Simulation summary

Within DFT-PBEsol, the (100) Cu3Ti-type Cu$_3$Sn surface (6.4 Å slab) is found to have a γ$_{surf}$ of 1.10 J m⁻².
the (11$\bar{2}$0) trigonal Al$_3$GaN$_3$P surface [P3m1] (8.3 Å slab) was studied in revPBE (remark: doubtful: it includes the strain energy of another functional's geometry), where its γ$_{surf}$ equals 0.81 J m⁻².
the (110) indium(III) phosphide surface (8.2 Å slab) was studied in Vashishta (force field), where its γ$_{surf}$ equals 0.60 J m⁻². Measurements on the (110) surface of InP (F-43m) find a surface energy of 0.86 J/m² (single crystal, (110) face, indentation bend fracture).
the (010) orthorhombic CKNS surface (16.4 Å slab) was studied in DFT-PBE (remark: doubtful: it includes the strain energy of another functional's geometry), where its γ$_{surf}$ equals 0.16 J m⁻².
Within PET-MAD-S 1.6+D3(BJ) (machine-learned potential), the (0001) β-silicon nitride surface (5.9 Å slab) is found to have a γ$_{surf}$ of 3.12 J m⁻². Experiment gives Si3N4 (phase not stated) a mean surface energy of 1.8 J/m² (clean powder).
the (010) orthorhombic NiPtSn$_2$ surface [Pnnm] (7.1 Å slab) was studied in SevenNet-l3i5 (machine-learned potential), where its γ$_{surf}$ equals 0.75 J m⁻².
Within SCAN, the (001) rocksalt tin(II) telluride surface [Fm$\bar{3}$m] (9.6 Å slab) (remark: doubtful: it includes the strain energy of another functional's geometry) is found to have a γ$_{surf}$ of 0.25 J m⁻².
Within WC, the (110) B1 strontium telluride surface (4.8 Å slab) is found to have a γ$_{surf}$ of 0.58 J m⁻².
Within DFT-PBE, the (001) C11b Al$_2$Fe surface (12.7 Å slab) (remark: doubtful: it includes the strain energy of another functional's geometry) is found to have a γ$_{surf}$ of 1.46 J m⁻².
The (10-10) surface of TaSiC2 [P63mc] (8.3 Å film) was studied in PET-OMat-S (machine-learned potential), where its γ$_{surf}$ equals 1.42 J m⁻².
Within DFT (LDA), the (110) B1 tantalum monocarbide surface (6.3 Å slab) (remark: doubtful: it includes the strain energy of another functional's geometry) is found to have a γ$_{surf}$ of 3.95 J m⁻². In the lab, TaC (phase not stated) shows a mean surface energy of 1.29 J/m² (1373 K).
the (010) monoclinic Cu$_2$NiSn surface [P2$_1$/m] (6.4 Å slab) was studied in AM05, where its γ$_{surf}$ equals 1.48 J m⁻².
the (001) monoclinic magnesium metasilicate surface [C2/m] (16.7 Å slab) was studied in DFT-PBE, where its γ$_{surf}$ equals 1.45 J m⁻².
the (010) orthorhombic CN$_2$NbZr$_2$ surface [Imm2] (9.1 Å slab) was studied in DFT-PBEsol, where its γ$_{surf}$ equals 1.62 J m⁻².
The (010) surface of W2MoGeSi5 [Cm] (9.2 Å film) was studied in WC (remark: doubtful: it includes the strain energy of another functional's geometry), where its γ$_{surf}$ equals 2.33 J m⁻².
Within DFT-PBEsol, the (111) cubic iron surface [Fm$\bar{3}$m] (7.9 Å slab) (remark: doubtful) is found to have a γ$_{surf}$ of 3.23 J m⁻². Experiment gives Fe (phase not stated) a mean surface energy of 2 J/m² (solid, at elevated temperature).
Within DFT (LDA), the (100) tetragonal ordered Cd$_{0.6}$Hg$_{0.4}$Se surface [I$\bar{4}$m2] (6.5 Å slab) (remark: doubtful: it includes the strain energy of another functional's geometry) is found to have a γ$_{surf}$ of 0.44 J m⁻².
the (001) monoclinic cadmium hafnate surface [C2/m] (21.2 Å slab) was studied in DFT-PBE, where its γ$_{surf}$ equals 0.82 J m⁻².
Within PET-MAD-S 1.6 (machine-learned potential), the (10$\bar{1}$0) trigonal Cd$_3$Hg$_3$S$_3$Se$_2$Te surface [P31m] (19.3 Å slab) is found to have a γ$_{surf}$ of 0.24 J m⁻².
Within DFT-r2SCAN, the (010) orthorhombic AgCa surface [Cmcm] (5.7 Å slab) (remark: doubtful: it includes the strain energy of another functional's geometry) is found to have a γ$_{surf}$ of 0.55 J m⁻².
Within DFT-PBEsol, the (100) tetragonal MgNbO$_6$Ta surface [P4$_2$nm] (9.5 Å slab) (remark: doubtful: it includes the strain energy of another functional's geometry) is found to have a γ$_{surf}$ of 1.20 J m⁻².
Within DFT-PBEsol, the (100) orthorhombic F$_4$FeMg surface [Cmmm] (10.0 Å slab) is found to have a γ$_{surf}$ of 0.57 J m⁻².
Within DFT-PBE, the (010) orthorhombic CoNiSi surface [Pnma] (7.3 Å slab) (remark: doubtful: it includes the strain energy of another functional's geometry) is found to have a γ$_{surf}$ of 2.26 J m⁻².
Within PET-OMat-S (machine-learned potential), the (100) surface of RuNiSi4 [C2/m] (18.8 Å film) is found to have a γ$_{surf}$ of 1.23 J m⁻².
the (10$\bar{1}$0) trigonal In$_6$N$_5$P surface [P31m] (10.9 Å slab) was studied in DFT-PBEsol, where its γ$_{surf}$ equals 1.30 J m⁻².
The (11-20) surface of Zn4S3Se [P3m1] (9.6 Å film) was studied in Stillinger-Weber (force field), where its γ$_{surf}$ equals 1.11 J m⁻².
Within DFT-PBE, the (11$\bar{2}$0) rhombohedral ordered InP$_{0.8}$As$_{0.2}$ surface [R3m] (6.4 Å slab) is found to have a γ$_{surf}$ of 0.58 J m⁻².
the (001) gamma-lithium aluminum oxide surface (7.8 Å slab) was studied in MACE-MPA-0 (machine-learned potential), where its γ$_{surf}$ equals 1.56 J m⁻².
Within PW91, the (100) orthorhombic HInO$_2$ surface [Pmn2$_1$] (10.0 Å slab) (remark: doubtful: it includes the strain energy of another functional's geometry) is found to have a γ$_{surf}$ of 1.20 J m⁻².
Within DFT-PBEsol, the (11$\bar{2}$0) trigonal ordered HgSe$_{0.5}$Te$_{0.5}$ surface [P3m1] (8.9 Å slab) (remark: doubtful: it includes the strain energy of another functional's geometry) is found to have a γ$_{surf}$ of 0.12 J m⁻².
Within PET-OMat-S (machine-learned potential), the (11-20) surface of AgCuAl3 [P3m1] (8.4 Å film) is found to have a γ$_{surf}$ of 0.81 J m⁻².
Within r²SCAN+D3(BJ)-ATM, the (10$\bar{1}$0) delta-AuSn surface [P6$_3$/mmc] (3.8 Å slab) (remark: doubtful: it includes the strain energy of another functional's geometry) is found to have a γ$_{surf}$ of 0.63 J m⁻².